formula  case  theory  remark  result
pyrrole adsorbed on amorphous SiO2 with 4.1 Si-CH3 per nm²  coverage 0.69 per nm², intact  HSE06-D3//r²SCAN+rVV10  not checked against measurements; one small patch, and a learned potential made the glass  adsorption energy, negative when adsorption is favourable -0.76 eV
CH3CH(CH3)NCHCH3/NiSi(111) with mixed Ni/Si termination  -  RPBE//rev-vdW-DF2  the same calculation in rev-vdW-DF2 missed its lab check  surface binding energy of the adsorbate, E_b (negative if bound) -0.74 eV; formation energy (gas-phase references: CH4, NH3, H2) 4.49 eV
Pt(MeCp)Me3 adsorbed on bare Co(0001)  coverage 1.19 per nm², intact  vdW-DF2  the same calculation in r2SCAN+rVV10 missed its lab check; at best metastable, as a reacted form is lower in r2SCAN+rVV10  adsorption energy, negative when adsorption is favourable -0.60 eV
CoCp(CO)2 adsorbed on fluorinated monoclinic HfO2(-111), with 18.3 F per nm²  coverage 0.76 per nm², intact  ωB97M-V//r²SCAN+rVV10  not checked against measurements; the surface is metastable, as it has a lower form; a bond of the surface opens  adsorption energy, negative when adsorption is favourable -0.82 eV
WOCl4 adsorbed on bare anatase TiO2(101)  coverage 0.86 per nm², intact  rev-vdW-DF2//r²SCAN+rVV10  not checked against measurements; partly dissociated, with a bond stretched by over 18%; at best metastable, as a reacted form is lower in r2SCAN+rVV10  adsorption energy, negative when adsorption is favourable -1.39 eV
HCl(ads) on diamond(111) with one C–H bond per topmost C atom  coverage 1.14 per nm², intact  RPA@PBEsol//r²SCAN+rVV10  not checked against measurements  adsorption energy, negative when adsorption is favourable -0.07 eV
SF6(ads) on a-InGaZnO4, OH site density 6.9 /nm²  coverage 0.86 per nm², intact  r²SCAN+rVV10  not checked against measurements; one small patch, and a learned potential made the glass; the surface is metastable, as it has a lower form  adsorption energy, negative when adsorption is favourable -0.41 eV
NO on Si-terminated Mo5Si3(110)  -  rev-vdW-DF2  this method missed its lab check  surface binding energy of the adsorbate, E_b (negative if bound) -2.83 eV; formation energy (gas-phase references: NH3, H2O, H2) 1.38 eV
Si2H6 on the 0.5 ML threefold-O (2×1) precovered Mo(110) surface  coverage 0.89 per nm², intact  RPBE  not checked against measurements; partly dissociated, with a bond stretched by over 18%  adsorption energy, negative when adsorption is favourable -0.48 eV
MoOBr4* on the Mo/N-terminated β-Mo2N(001) surface  -  r²SCAN+rVV10//rev-vdW-DF2  the same calculation in rev-vdW-DF2 missed its lab check  surface binding energy of the adsorbate, E_b (negative if bound) -7.17 eV; formation energy (reference phases: Mo(s), HBr(g), H2O(g), H2(g)) -8.13 eV
Mo(CO)6 adsorbate on NH2/NH-terminated β-Si3N4(0001) (6.0 NH2 nm⁻², 6.0 NH nm⁻²)  coverage 0.67 per nm², intact  HSE06-D3//r²SCAN+rVV10  not checked against measurements  adsorption energy, negative when adsorption is favourable -0.49 eV
Ti(C6H6)2 adsorbed on Si-terminated C54-TiSi2(111) precovered with 15.4 Si per nm²  1.82 nm² cell  RPBE//rev-vdW-DF2  the same calculation in rev-vdW-DF2 missed its lab check on clean surfaces; the surface itself rearranges; the layer is metastable  surface binding energy of the adsorbate, E_b (negative if bound) -0.05 eV; adsorption energy difference from the bare surface (positive if weaker) -0.29 eV
trifluoroacetylacetone (enol) adsorbed on bare TiN(100)  coverage 0.86 per nm², intact  rev-vdW-DF2  the same calculation in r2SCAN+rVV10 missed its lab check; at best metastable, as a reacted form is lower in r2SCAN+rVV10  adsorption energy, negative when adsorption is favourable -2.35 eV
CH3CH2CHCH2 on the (10-15) surface of ruthenium  -  RPBE//rev-vdW-DF2  the same calculation in rev-vdW-DF2 missed its lab check  surface binding energy of the adsorbate, E_b (negative if bound) -0.89 eV; formation energy w.r.t. CH4(g) + H2(g) 2.94 eV
EtSH/InP(110) (clean surface)  coverage 0.68 per nm², intact  RPBE-D3//r²SCAN+rVV10  the same calculation in r2SCAN+rVV10 missed its lab check  adsorption energy, negative when adsorption is favourable -0.88 eV
SiMe4 adsorbed on bare W(110)  coverage 0.88 per nm², intact  rev-vdW-DF2  the same calculation in r2SCAN+rVV10 missed its lab check  adsorption energy, negative when adsorption is favourable -0.42 eV
O2 adsorbed on hydroxylated bixbyite In2O3(111) with 3.4 × 10¹⁴ bridging OH per cm²  coverage 0.56 per nm², intact  HSE06-D3//r²SCAN+rVV10  not checked against measurements  adsorption energy, negative when adsorption is favourable -0.15 eV
SiF3I on Si-terminated TaSi2(10-12)  -  optB88-vdW//rev-vdW-DF2  the same calculation in rev-vdW-DF2 missed its lab check  surface binding energy of the adsorbate, E_b (negative if bound) -0.44 eV; E_form using HF, SiH4, HI and H2 gases as references -5.03 eV
MeNH2 adsorbed on Si(100)-(2×1), with one Cl on each dimer atom  coverage 0.85 per nm², intact  RPA+rSE@PBEsol//r²SCAN+rVV10  not checked against measurements  adsorption energy, negative when adsorption is favourable -0.45 eV
COS(ads) on freestanding ML-MoS2  coverage 0.72 per nm², intact  ωB97M-V//r²SCAN+rVV10  not checked against measurements  adsorption energy, negative when adsorption is favourable -0.26 eV
Co(tmeda)Cl2 adsorbed on Si-terminated CoSi2(111)  tmeda: tetramethylethylenediamine  rev-vdW-DF2  this method missed its lab check; some starts fell apart, so it may be short-lived  surface binding energy of the adsorbate, E_b (negative if bound) -1.97 eV; formation energy relative to Co(s), CH4(g), NH3(g), HCl(g) and H2(g) 3.18 eV
(CH3)2NNH2 adsorbed on N-terminated ε-TaN(10-11)  -  r²SCAN+rVV10//rev-vdW-DF2  the same calculation in rev-vdW-DF2 missed its lab check  surface binding energy of the adsorbate, E_b (negative if bound) -2.30 eV; formation energy (gas-phase references: CH4, NH3, H2) 1.45 eV
fluorine adatom on nitrogen-precovered rhodium (111) (6.0 × 10¹⁴ N atoms/cm²)  1.01 nm² cell  r²SCAN+rVV10//rev-vdW-DF2  the same calculation in rev-vdW-DF2 missed its lab check on clean surfaces; the layer has a lower arrangement that the search missed; the slab's lower magnetic state isn't used  surface binding energy of the adsorbate, E_b (negative if bound) -3.43 eV; adsorption energy difference from the bare surface (positive if weaker) 0.32 eV
Al(C2H5)3/RhAl(110) with mixed Al/Rh termination  -  rev-vdW-DF2  this method missed its lab check  surface binding energy of the adsorbate, E_b (negative if bound) -1.74 eV; formation energy relative to Al(s), CH4(g) and H2(g) 2.67 eV